DFT (PBEsol) gives CaAu2GeS4 in I222 (remark: doubtful: it relaxed to a cell whose proportions differ from the given one's by over 8%; without LO-TO splitting) a highest Γ-point phonon frequency of 371 cm-1.
DFT (r2SCAN) gives PtPdNi2Si2 (platinum palladium nickel silicide) in P4mm ([001] axis strained by +1.6%, remaining dimensions unchanged) an ab-plane electron-phonon resistivity at room temperature of 11.71 micro-ohm cm, a c-axis electron-phonon resistivity at room temperature of 15.16 micro-ohm cm, an electron-phonon coupling constant λ of 0.137 and a mean free path l_e of conduction electrons at room temperature of 22.99 nm.
SCAN+rVV10 predicts that CsKBrI in R3m has a calculated min. direct gap of 4.304 eV.
hybrid DFT (HSE06) gives SnZnS2 in R-3m a formation energy per atom of -0.45 eV atom⁻¹.
optPBE-vdW predicts that Ca2PtAuP2 (calcium platinum gold phosphide) in P-6m2 has a single-crystal elastic constant C33 of 96.74 GPa, a single-crystal elastic constant C44 of 27.96 GPa, a Poisson's ratio from the Hill-averaged bulk and shear moduli of 0.313, a polycrystalline P-wave velocity of 4.193 km/s, an aggregate shear-wave velocity V_S of 2.188 km/s and an elastic-constant Debye temperature T_D of 264.5 K.
ωB97X gives CaO3 (calcium oxide) in Aea2 a calculated min. direct gap of 10.11 eV.
DFT (PBEsol) gives Au3BiS4 (gold bismuth sulfide) in I-42m a DOS within ~0.2 eV of E_F of 0.608 states/eV per atom, an isotropic shear modulus μ (Hill approximation) of 9.12 GPa, a Young's modulus (Voigt–Reuss–Hill average) of 26.32 GPa, a single-crystal elastic constant C11 of 83.98 GPa, a single-crystal elastic constant C12 of 76.04 GPa and a single-crystal elastic constant C13 of 73.27 GPa.
MACE-MPA-0 (machine-learned potential) predicts that TiRu5Si4 in P4/mmm has a volume of 12.9 Å3/atom.